| Formula | Symmetry | System | Theory | Remark | Result |
|---|---|---|---|---|---|
| HfMo3N4 | Cmmm | - | SevenNet-0 (machine-learned potential) | doubtful: it relaxed to a cell whose proportions differ from the given one's by over 8%; without LO-TO splitting | highest optical phonon frequency at Γ 503 cm-1 |
| WGe2 | I4/mmm | +1.5% uniaxial strain along [001] | r²SCAN | - | mean density of states in a window of roughly ±0.2 eV centred on E_F 0.254 states/eV per atom; avg. Fermi velocity v_F 4.805 10⁵ m/s |